Computed values

| compound | symmetry | method | result |
|---|---|---|---|
| Ca8Ag2Al | C2/m | r2SCAN | 3d-projected local density of states at the Fermi level per eV per calcium atom 0.49; 4d-projected local density of states at the Fermi level per eV per silver atom 0.022; 3p-projected local density of states at the Fermi level per eV per aluminum atom 0.65 |
| TiMnRuGe | I-4m2 | r2SCAN | ρ × λ (worst axis) 65.8 ×10⁻¹⁶ Ω m² |